Selenium-site phosphorus (site 1 of 3) in orthorhombic Hg3CdSe4 (space group No. 31) (on 1 of 16 sublattice sites) was studied in vdW-DF2, where its calculated HOMO-LUMO energy gap ΔEHL equals 0.000 eV.

Within hybrid DFT (HSE06), the neutral oxygen self-interstitial in trigonal MnCsO6At (space group No. 149) (calculated in a cell of 27 atoms) is found to have a calculated HOMO-LUMO energy gap ΔEHL of 2.077 eV, a net spin magnetic moment per cell of 11 μB and a highest spin moment of any atom of 2.914 μB.

Within DD-RSH-CAM, a neutral N vacancy (next to 3 Al and 1 Ga) in YGaAl6N8 (space group P-42m) (32-atom cell) is found to have a calculated HOMO-LUMO energy gap ΔEHL of 0.000 eV and a highest spin moment of any atom of 0.045 μB.

Tellurium-site antimony (site 3 of 6) in triclinic Hg3Cd4SeTe6 (space group No. 1) (on 1 of 12 sublattice sites) was studied in DFT (LDA), where its calculated HOMO-LUMO energy gap ΔEHL equals 0.000 eV.